{"compound": "thermal ALD of Ir on Ir(211) from Ir(MeCp)(cod), then H2O", "system": "doses: 10 Pa for 2 s then 100 Pa for 10 s, with 5 s purges, cod: 1,5-cyclooctadiene", "method": "a mean-field microkinetic model on rev-vdW-DF2 (worse than guessing on published processes)", "remark": "this model missed its lab check; every site acts as a step edge in the model; the precursor already loosens a ligand as it lands; the model has no sink for the precursor's carbon, so any that stays limits growth; self-limited growth", "net Ir gain per ALD cycle at a substrate temperature of 400 °C [atoms/nm²]": 1.4}
{"compound": "thermal ALD of IrSi on its own Si-terminated (011) face (lattice constants c > a > b) with the Ir[MeC(NMe)2](CO)2 half-cycle followed by the SiH3N(CH3)2 half-cycle", "system": "doses: 10 Pa for 2 s then 100 Pa for 10 s, with 5 s purges, Me-amd: N,N'-dimethylacetamidinate", "method": "a mean-field microkinetic model on RPBE//rev-vdW-DF2 (worse than guessing on published processes)", "remark": "this model missed its lab check; growth from the precursor alone may be false; the precursor already loosens a ligand as it lands; the model has no sink for the precursor's carbon, so any that stays limits growth; unlimited, CVD-like growth from an endless supply of gas, with solid C favoured", "net Ir gain per ALD cycle at a substrate temperature of 400 °C [atoms/nm²]": 27, "net Si gain per ALD cycle at a substrate temperature of 400 °C [atoms/nm²]": 35}